Computed values

- SrMnRhGe2 in #119: r2SCAN mean Bader basin volume (Sr) 17.9 Å³, mean Bader basin volume (Mn) 13.7 Å³, mean Bader basin volume (Rh) 21.3 Å³, mean Bader basin volume (Ge) 21.6 Å³
- FeAsO in P21/c: r2SCAN elastic constant (C44) 38.7 GPa, elastic constant (C55) 48.6 GPa, elastic constant (C66) 26.6 GPa, elastic constant (C15) -15.2 GPa, elastic constant (C25) -24.9 GPa, elastic constant (C35) -8.4 GPa
- RbTlSe5 in #8: r²SCAN+rVV10 elastic constant (C44) 10.6 GPa, elastic constant (C55) 17.5 GPa, elastic constant (C66) 16.8 GPa, elastic constant (C15) -4.9 GPa, elastic constant (C25) -5.7 GPa, elastic constant (C35) 0.9 GPa
- CaNiRhAs2 in #129: r2SCAN mean Bader charge (Ca) 1.42 e, mean Bader charge (Ni) -0.19 e, mean Bader charge (Rh) -0.36 e, mean Bader charge (As) -0.43 e
- Rb3Li2UBr9 in #164: r²SCAN+U hole mass (in the ab plane) 2.8 m_e, hole mass (along c) 7.3 m_e
- Mg3Ga in I4/mmm: r2SCAN states at the Fermi level 0.37 per eV per atom
- Y5ScAu6 in #71: r2SCAN (remark: metallic, and in good metals electrons carry most of the heat) bulk over shear modulus 3.20, longitudinal sound speed 3.64 km/s, transverse sound speed 1.71 km/s, mean sound speed 1.92 km/s, Debye temperature 203 K, minimum lattice thermal conductivity 0.49 W/(m K)
- Ba2SnBr in #12: r²SCAN+rVV10 plasma frequency 0.52 eV, rms Fermi velocity 2.56 ×10⁵ m/s, resistivity times mean free path 496 ×10⁻¹⁶ Ω m², lowest plasma frequency 0.36 eV, highest plasma frequency 0.60 eV, resistivity times mean free path along best axis 358 ×10⁻¹⁶ Ω m²
- Mn8N in #139: r2SCAN mean Bader basin volume (Mn) 14.1 Å³, mean Bader basin volume (N) 9.9 Å³
- Rh2In3 in #71: r2SCAN formation energy -0.38 eV/atom
- Ba2RhO4 in #139: r2SCAN site moments (Rh) 0.59 μB
- BaZnTiF7 in #14: r²SCAN+U computed band gap 2.13 eV
- Rh5Ga2Si in #55: r2SCAN mean interband ε2 from 800 to 2500 nm 47
- C8H24La2O20P4 in P-1: r²SCAN+rVV10 electron mass within layers 8.6 m_e, electron density of states mass 6.1 m_e, effective density of conduction states at 300 K 3.7e+20 per cm³, distance to the next conduction band 0.08 eV, hole mass 41 m_e, hole mass within layers 29 m_e
- Cs3Pu4Br12 in #204: r²SCAN+U electrons per atom (filled shells, Cs 5p) 6.0, band centre from the Fermi level (filled shells, Cs 5p) -10.23 eV, electrons per atom (filled shells, Pu 6d) 1.4, electrons per atom (filled shells, Pu 5f) 5.8, band centre from the Fermi level (filled shells, Pu 5f) -0.90 eV, electrons per atom (filled shells, Br 4p) 5.4
- Cu2Ag5Au4 in P2/m: r2SCAN reflectance (450 nm) 58 %, reflectance (550 nm) 67 %, reflectance (633 nm) 78 %, reflectance (650 nm) 80 %
- Au4Ge in #125: r2SCAN volume 18.6 Å³/atom
- La8Co3Pd2 in C2/m: r2SCAN states at the Fermi level per eV per atom of its element (La 5d) 0.86, states at the Fermi level per eV per atom of its element (La 4f) 0.080, states at the Fermi level per eV per atom of its element (Co 3d) 0.24, states at the Fermi level per eV per atom of its element (Pd 4d) 0.086
- La2Ir12P7 in #174: r2SCAN colour CIELAB (L*) 75, colour CIELAB (a*) -1, colour CIELAB (b*) 1, colour CIELAB (C*) 1
- LiPd7 in Fm-3m: r2SCAN absorption of a small sphere in water (400 to 700 nm) 17 μm²/μm³, absorption of a small sphere in water (700 to 1350 nm) 2.7 μm²/μm³
- C6H16O4SSn in #2: r²SCAN+rVV10 electrons per atom (filled shells, C 2p) 3.3, band centre from the valence band top (filled shells, C 2p) -3.72 eV, electrons per atom (filled shells, O 2p) 4.9, band centre from the valence band top (filled shells, O 2p) -2.83 eV, electrons per atom (filled shells, S 3p) 1.5, band centre from the valence band top (filled shells, S 3p) -6.19 eV
- HfNbTe4 in C2/m: r²SCAN+rVV10 states at the Fermi level 0.52 per eV per atom
- Li3V(PO4)2 in #2: r²SCAN+U computed least direct gap 1.74 eV
- Rb3LiCd2F9 in P-3m1: r2SCAN field gradient Vzz (Li) -0.01 ×10²¹ V/m², field gradient Vzz (Cd) 0.67 ×10²¹ V/m², field gradient's asymmetry (Cd) 0.00